Calculated properties

Calculations on a surface Hf atom (bonded to 7 O; 1.8 Å below the adsorbate-free surface's top heavy atom) beside intact adsorbed TaCl5 on hydroxylated (-111) surface of monoclinic HfO2 with 2.3 terminal and 2.3 bridging OH groups per nm² (adsorbate coverage of 0.76 per nm²) with HSE06 ΔSCF on r2SCAN+rVV10 geometries (remark: its lab check passed, but had no case like this; a bond of the surface opens; less sure for a transition metal in a compound) yield a core-level Hf 4f7/2 binding-energy shift (relative to the substrate's own line) of 0.20 eV.